DFT results

1. MgAg2TiS4 in I-4, P substituting for S, 1 in 16: r²SCAN net magnetic moment of the simulation cell (spin only) 1 μB, maximum atom-resolved spin moment 0.295 μB